Computed values

## KYIn2Cl6 (R3), Tl substituting for In (site 2 of 2), 1 in 6
DFT-PBEsol results
substitutional energy: -0.44 eV

## WMo3Se4Te4 (Pmm2), Fe_Mo center (site 3 of 3), 1-in-6 replacement
r²SCAN+rVV10 results
length of lattice vector a: 3.415 Å
lattice parameter b: 13.59 Å
lattice constant c: 5.970 Å
average nearest-neighbor distance at the 6-coordinate dopant site: 2.532 Å
volume change per atom: -0.835 %